DFT results

r²SCAN gives the Ti$_9$N$_{10}$(100) surface (Cmmm) a work function of 3.11 eV.
r²SCAN predicts that the RhBiSb(001) surface (P2$_1$/c) has a work function of 4.46 eV.
r²SCAN gives the Ni$_2$AlSi(110) surface (P4/mmm) (no spin) a work function of 4.79 eV.
r²SCAN gives the ScNi$_4$As$_2$(01$\bar{1}$8) surface (R$\bar{3}$m) (no spin) a work function of 4.21 eV.
r²SCAN predicts that the Mg$_2$Cu$_3$Be(110) surface (P4$_3$32) has a work function of 3.95 eV.
r²SCAN predicts that the Ba$_3$GaO(211) surface (Pm$\bar{3}$m) has a work function of 2.22 eV.
r²SCAN predicts that the YHfNi$_2$(110) surface (Amm2) (no spin) has a work function of 3.07 eV.
r²SCAN gives the Ti$_2$TaC$_2$N(10$\bar{1}$8) surface (P6$_3$/mmc) a work function of 4.02 eV.
r²SCAN gives the (01-12) surface of ScTi6Ru7 (R-3) a work function of 3.67 eV.
r²SCAN predicts that the YPtAs(0001) surface (P6$_3$/mmc) has a work function of 2.20 eV.
r²SCAN predicts that the (211) surface of HfTi2Au6 (Immm) has a work function of 4.31 eV.
r²SCAN predicts that the TaW$_2$Mo(010) surface (Immm) has a work function of 4.69 eV.
r²SCAN gives the Pt$_2$SnSb(001) surface (Pmmn) a work function of 4.81 eV.
r²SCAN gives the TiV$_5$W$_3$Ag(001) surface (Cmme) a work function of 3.93 eV.
r²SCAN predicts that the (170) surface of HfTaB3 (Cmcm) has a work function of 4.47 eV.
r²SCAN predicts that the (101) surface of La3NiBi (Pnma) has a work function of 2.82 eV.
r2SCAN+rVV10 predicts that the In$_2$CrTe$_4$(0001) surface (P$\bar{3}$m1) has a work function of 3.93 eV.
r²SCAN gives the Ca$_2$NiSi$_2$(20$\bar{1}$) surface (C2/m) (no spin) a work function of 2.29 eV.
r2SCAN+rVV10 gives the (11-20) surface of AgAl3 (P63/mmc) a work function of 4.34 eV.
r²SCAN predicts that the (0001) surface of Zr3Hg2C2 (R-3m) has a work function of 3.99 eV.
r²SCAN gives the Ti$_5$Si$_3$O(10$\bar{1}$1) surface (P6$_3$/mcm) a work function of 3.59 eV.
r²SCAN gives the AcRhSi$_3$(111) surface (Cmmm) a work function of 3.67 eV.
r2SCAN+rVV10 gives the (110) surface of Rh2InGa (Fm-3m) a work function of 4.83 eV.
r²SCAN predicts that the (130) surface of Hf3GaN (Cmcm) has a work function of 3.98 eV.